| Formula | Space group | Functional | Result | experimental value |
|---|---|---|---|---|
| CsRbCoBr4 | P21/m, no. 11 | r2SCAN+U+rVV10 | hull distance 0.0 meV atom⁻¹; crystallographic density Dx 4.02 g/cc | - |
| Ca8SnGe2 | C2/m, no. 12 | r2SCAN meta-GGA | μ_0M_s 0.043 T; P(EF) 35 % | - |
| Mg5Ga4Sn | P4/mmm | r2SCAN meta-GGA | L* 88; CIELAB a* 10; b* (CIELAB color) -4; CIELAB chroma C* 11 | - |
| Sc2CrSbO8 | Cmmm | r2SCAN+U | θCW 2.9 K | - |
| MnTa4S8 | P63/mmc, no. 194 | HSE06 hybrid DFT | calculated E_gap 0.00 eV | band gap 0 eV (metallic, no gap) |
| C17H14O5S | P-1, no. 2 | r2SCAN+rVV10 | hull distance 222 meV atom⁻¹; energy of cohesion 5.14 eV per atom; crystallographic density Dx 1.48 g/cc | - |
| Ca3F7 | C2/m | r2SCAN meta-GGA | F–F nearest-neighbor distance 2.13 Å; first-neighbor distance r(Ca–F) 2.32 Å | - |
| C12H11BrO4 | P-1, no. 2 | r2SCAN+rVV10 | shear modulus of elasticity 5.6 GPa; Young's modulus (Y) 14.7 GPa; Poisson's ratio ν 0.32; crystallographic density Dx 1.85 g/cc; hydrostatic bulk modulus 12.6 GPa; AU 6.1 | - |
| Y4AlGe3 | Pmm2, no. 25 | r2SCAN meta-GGA | mean atomic volume 23.3 Å^3/atom | - |
| Ba3BiO | Pm-3m, no. 221 | r2SCAN+rVV10 | Fermi-level DOS projected onto Ba 5d orbitals (per eV per Ba atom) 0.81; Fermi-level DOS projected onto Bi 6s orbitals (per eV per Bi atom) 0.012; Fermi-level DOS projected onto Bi 6p orbitals (per eV per Bi atom) 0.083; Fermi-level DOS projected onto O 2p orbitals (per eV per O atom) 0.015 | - |
| Ca3Co2O6 | C2/c, no. 15 | r2SCAN+U | me* at 8° from [10−1] 28 m_e | - |
| NiPtSe4 | P2/m | r2SCAN+rVV10 | intraband plasma frequency 2.99 eV; Fermi velocity vF (rms) 4.60 ×10⁵ m/s; resistivity–mean free path product (ρλ) 27.3 ×10⁻¹⁶ Ω m²; smallest principal plasma frequency 2.78 eV; maximum plasma frequency 3.21 eV; resistivity × MFP along the best axis 23.2 ×10⁻¹⁶ Ω m² | - |